Simulation summary

Q: What does r2SCAN meta-GGA give for an In atom (bonded to 4 O and 1 H; to 5 O without the defect; 2.24 Å from the defect) at an O vacancy holding one H (charge +1; as H on metal; the missing O was bonded to 4 In; nearest metals In at 2.0 Å, In at 2.4 Å, In at 2.4 Å, In at 2.9 Å and In at 3.4 Å) in amorphous indium zinc oxide with an atomic In:Zn ratio of 5:1 (remark: not checked against measurements; a learned potential made the glass; without the cell's charged background, about 0.2 eV higher per unit of positive charge; with the core hole its sign may differ)?
A: The In 1s BE shift (initial state only) vs. mean In BE of the defect-free film is 0.32 eV and the initial-state In 1s core-level binding energy shift relative to the same atom in the defect-free structure is 0.43 eV.

Task: estimate the r2SCAN meta-GGA result for an In atom (with a share of the trapped electrons; neighbours O at 2.12, 2.14, 2.16, 2.18 and 2.20 Å; nearest metal Ga at 3.04 Å; 2.37 Å from the defect) at an O vacancy (charge 0; the missing O was bonded to 3 In and 1 Ga; nearest metals In at 1.7 Å, In at 2.0 Å, In at 2.4 Å, Ga at 2.4 Å and Ga at 3.4 Å) in amorphous In-Ga oxide (In:Ga = 1:1) (remark: not checked against measurements; a learned potential made the glass; with the core hole its sign may differ).
Answer: In 1s BE shift (initial state only) vs. mean In BE of the defect-free film 0.15 eV and initial-state In 1s core-level binding energy shift relative to the same atom in the defect-free structure 0.23 eV

Task: estimate the r2SCAN meta-GGA result for an In atom (bonded to 5 O and 1 H; to 5 O without the defect; 1.95 Å from the defect) at interstitial H (charge -1; as H on metal; nearest metals In at 1.9 Å, In at 2.0 Å, Zn at 2.3 Å, Zn at 2.8 Å and In at 3.2 Å) in amorphous InGaZnO_x (In/Ga/Zn molar ratio 3/1/2) (remark: not checked against measurements; a learned potential made the glass; usually not the lowest form at this charge; without the cell's charged background, about 0.2 eV higher per unit of positive charge; with the core hole its sign may differ).
Answer: In 1s BE shift (initial state only) vs. mean In BE of the defect-free film -0.01 eV and initial-state In 1s core-level binding energy shift relative to the same atom in the defect-free structure -0.41 eV

Task: estimate the r2SCAN meta-GGA result for an In atom (bonded to 4 O and 1 H; to 5 O without the defect; 1.84 Å from the defect) at an O vacancy holding one H (charge +1; as H on metal; the missing O was bonded to 2 In and 1 Ga; nearest metals In at 1.9 Å, Ga at 2.0 Å, In at 2.5 Å, In at 3.4 Å and In at 3.4 Å) in amorphous indium gallium oxide with an atomic In:Ga ratio of 2:1 (remark: not checked against measurements; a learned potential made the glass; without the cell's charged background, about 0.2 eV higher per unit of positive charge; with the core hole its sign may differ).
Answer: In 1s BE shift (initial state only) vs. mean In BE of the defect-free film 0.56 eV and initial-state In 1s core-level binding energy shift relative to the same atom in the defect-free structure 0.45 eV

Task: estimate the r2SCAN meta-GGA result for an In atom (bonded to 6 O; 2.03 Å from the defect) at an O vacancy (charge +2; the missing O was bonded to 3 In and 1 Zn; nearest metals In at 2.0 Å, Zn at 2.4 Å, In at 2.5 Å, In at 2.6 Å and Zn at 3.2 Å) in amorphous indium zinc oxide with an atomic In:Zn ratio of 2:1 (remark: not checked against measurements; a learned potential made the glass; without the cell's charged background, about 0.2 eV higher per unit of positive charge; with the core hole its sign may differ).
Answer: In 1s BE shift (initial state only) vs. mean In BE of the defect-free film -0.34 eV and initial-state In 1s core-level binding energy shift relative to the same atom in the defect-free structure 0.00 eV

Task: estimate the r2SCAN meta-GGA result for an In atom (bonded to 5 O; 3.78 Å from the defect) at interstitial H (charge +1; as a hydroxyl; nearest metals Zn at 2.4 Å, Ga at 2.5 Å, In at 2.7 Å, Zn at 2.8 Å and Zn at 2.9 Å) in amorphous InGaZnO_x (In/Ga/Zn molar ratio 1/2/1) (remark: not checked against measurements; a learned potential made the glass; without the cell's charged background, about 0.2 eV higher per unit of positive charge; with the core hole its sign may differ).
Answer: In 1s BE shift (initial state only) vs. mean In BE of the defect-free film 0.15 eV and initial-state In 1s core-level binding energy shift relative to the same atom in the defect-free structure -0.18 eV

Q: What does r2SCAN meta-GGA give for an In atom (bonded to 5 O; to 6 O without the defect; 2.50 Å from the defect) at an O vacancy holding one H (charge +1; as H on metal; the missing O was bonded to 2 In and 2 Zn; nearest metals Zn at 2.0 Å, In at 2.1 Å, Zn at 2.1 Å, In at 2.5 Å and Zn at 2.9 Å) in amorphous indium zinc oxide with an atomic In:Zn ratio of 1:2 (remark: not checked against measurements; a learned potential made the glass; without the cell's charged background, about 0.2 eV higher per unit of positive charge; with the core hole its sign may differ)?
A: The In 1s BE shift (initial state only) vs. mean In BE of the defect-free film is 0.24 eV and the initial-state In 1s core-level binding energy shift relative to the same atom in the defect-free structure is 0.26 eV.

Q: What does r2SCAN meta-GGA give for an In atom (bonded to 5 O; to 6 O without the defect; 3.72 Å from the defect) at interstitial H (charge -1; as H on metal; nearest metals Zn at 1.6 Å, In at 1.9 Å, Ga at 2.5 Å, Ga at 3.0 Å and Ga at 3.4 Å) in amorphous InGaZnO_x (In/Ga/Zn molar ratio 1/1/2) (remark: not checked against measurements; a learned potential made the glass; usually not the lowest form at this charge; includes a lasting rearrangement of the glass; without the cell's charged background, about 0.2 eV higher per unit of positive charge; with the core hole its sign may differ)?
A: The In 1s BE shift (initial state only) vs. mean In BE of the defect-free film is 0.32 eV and the initial-state In 1s core-level binding energy shift relative to the same atom in the defect-free structure is -0.16 eV.

Q: What does r2SCAN meta-GGA give for an In atom (bonded to 5 O; to 6 O without the defect; 2.21 Å from the defect) at an O vacancy (charge +2; the missing O was bonded to 3 In and 1 Ga; nearest metals In at 2.2 Å, In at 2.3 Å, In at 2.5 Å, Ga at 2.6 Å and Ga at 3.1 Å) in amorphous InGaZnO_x (In/Ga/Zn molar ratio 2/1/3) (remark: not checked against measurements; a learned potential made the glass; without the cell's charged background, about 0.2 eV higher per unit of positive charge; with the core hole its sign may differ)?
A: The In 1s BE shift (initial state only) vs. mean In BE of the defect-free film is -0.15 eV and the initial-state In 1s core-level binding energy shift relative to the same atom in the defect-free structure is 0.19 eV.

Q: What does r2SCAN meta-GGA give for an In atom (bonded to 6 O; 3.44 Å from the defect) at an O vacancy with one H 2.8 Å away (charge -1; as H on metal; the missing O was bonded to 4 In; the metals nearest to the vacant site are In at 1.8 Å, In at 2.1 Å, In at 2.1 Å, In at 2.6 Å and In at 3.7 Å) in a-In$_2$O$_3$ (remark: not checked against measurements; a learned potential made the glass; it may ionize in a larger cell; metals trap two of the electrons, and in HSE06 such forms are almost never as stable as charge +1; without the cell's charged background, about 0.2 eV higher per unit of positive charge; with the core hole its sign may differ)?
A: The In 1s BE shift (initial state only) vs. mean In BE of the defect-free film is 0.11 eV and the initial-state In 1s core-level binding energy shift relative to the same atom in the defect-free structure is 0.07 eV.

Q: What does r2SCAN meta-GGA give for an In atom (bonded to 6 O; 2.65 Å from the defect) at interstitial H (charge -1; as a hydroxyl; nearest metals In at 2.5 Å, In at 2.7 Å, In at 2.8 Å, In at 2.8 Å and In at 3.1 Å) in amorphous In-Zn oxide (In:Zn = 1:1) (remark: not checked against measurements; a learned potential made the glass; it may ionize in a larger cell; metals trap two of the electrons, and in HSE06 such forms are almost never as stable as charge +1; without the cell's charged background, about 0.2 eV higher per unit of positive charge; with the core hole its sign may differ)?
A: The In 1s BE shift (initial state only) vs. mean In BE of the defect-free film is -0.34 eV and the initial-state In 1s core-level binding energy shift relative to the same atom in the defect-free structure is -0.11 eV.